First-principles data

With HSE06, we obtain for RhCo₆Pt intermetallic (No. 187) (remark: doubtful: it includes the strain energy of another functional's geometry) an E_form of -0.14 eV per atom.
Calculations on Zn5In2Se8 (I-4m2) with r2SCAN yield an E_form of -0.79 eV per atom.
Calculations on GaAlN₂ (gallium aluminum nitride) (No. 25) with SOGGA11 (remark: doubtful: it includes the strain energy of another functional's geometry) yield an E_form of -0.84 eV per atom.
Calculations on TaWMo₄CuIr (No. 25) with PBEsol yield an E_form of 0.00 eV per atom.
Calculations on CdIn₂O₄ (cadmium indium oxide) (No. 111) with TM yield an E_form of -1.23 eV per atom.
With rev-vdW-DF2, we obtain for 2H-NbSe₂ (remark: doubtful: a label or description may not fit the structure that was computed) an E_form of -0.87 eV per atom.
Calculations on Mg₂AgAl intermetallic (No. 194) with SevenNet-l3i5 (machine-learned potential) yield an E_form of -0.08 eV per atom.
Calculations on Hf₄IrZn₃ intermetallic (No. 47) with OFR2 (remark: doubtful: it includes the strain energy of another functional's geometry) yield an E_form of -0.41 eV per atom.
With OFR2, we obtain for Zr₃PbO (zirconium lead oxide) (No. 63) an E_form of -1.22 eV per atom.
Calculations on Sc₄SbS₃ (No. 25) with LDA (remark: doubtful: it includes the strain energy of another functional's geometry) yield an E_form of -1.79 eV per atom.
With MACE-MPA-0+D3(BJ) (machine-learned potential), we obtain for ScGaAlN₃ (scandium gallium aluminum nitride) (No. 156) an E_form of -1.20 eV per atom.
With LDA, we obtain for V₄N (vanadium nitride) (No. 221) (remark: doubtful: it includes the strain energy of another functional's geometry) an E_form of -0.61 eV per atom.
Calculations on Sr₂Y₂O₅ (strontium yttrium oxide) (No. 123) with HSE06 (remark: doubtful: it includes the strain energy of another functional's geometry) yield an E_form of -3.13 eV per atom.
With mBEEF, we obtain for La2NiCuGe4 (Amm2) (remark: doubtful: it includes the strain energy of another functional's geometry) an E_form of -0.76 eV per atom.
With MS0, we obtain for Sc2InS (R-3m) (remark: doubtful: it includes the strain energy of another functional's geometry) an E_form of -1.25 eV per atom.
Calculations on HfTa₂VO₈ (hafnium tantalum vanadium oxide) (No. 21) with r2SCAN yield an E_form of -3.16 eV per atom.
With PBEsol, we obtain for Ba2CuWO6 (I4/mmm) an E_form of -2.35 eV per atom.
With SevenNet-l3i5 (machine-learned potential), we obtain for BaRhCoSn₂ intermetallic (No. 129) an E_form of -0.38 eV per atom.
Calculations on Co7Ni (Fm-3m) with BEEF-vdW yield an E_form of 0.01 eV per atom.
Calculations on Cd2Sn2SiO8 (C2/m) with BEEF-vdW (remark: doubtful: it includes the strain energy of another functional's geometry) yield an E_form of -1.54 eV per atom.
With PBEsol, we obtain for CdCr₂Se₄ spinel an E_form of -0.50 eV per atom.
Calculations on C₁₆H₂₂Br₆F₂P₂Sn (No. 2) with optB86b-vdW (remark: doubtful: it includes the strain energy of another functional's geometry) yield an E_form of -0.30 eV per atom.
With LDA, we obtain for BaSrNiSbO₆ (No. 216) (remark: doubtful: it includes the strain energy of another functional's geometry) an E_form of -2.26 eV per atom.
Calculations on HfSi3C4 (P-43m) (Imm2 order with 50% unlike pairs) with r2SCAN yield an E_form of -0.17 eV per atom.
Calculations on NaLi₂CrO₄ (sodium lithium chromium oxide) (No. 121) with r2SCAN yield an E_form of -2.14 eV per atom.
Calculations on NaCl-type LuBi with PBEsol yield an E_form of -0.76 eV per atom.
Calculations on In₂SnSTe₂ (No. 156) with r2SCAN yield an E_form of -0.36 eV per atom.
With HSE06, we obtain for NbV₅C₃ (niobium vanadium carbide) (No. 157) an E_form of -0.61 eV per atom.
Calculations on CdSnAsSb (No. 9) with optPBE-vdW yield an E_form of -0.06 eV per atom.
Calculations on Ti₃SiC (No. 221) with PBEsol yield an E_form of -0.67 eV per atom.
With PBEsol, we obtain for MnNi2Bi3S6 (C2/m) an E_form of -0.36 eV per atom.
With SCAN, we obtain for Ti₄InP₃ (titanium indium phosphide) (No. 194) (remark: doubtful: it includes the strain energy of another functional's geometry) an E_form of -1.02 eV per atom.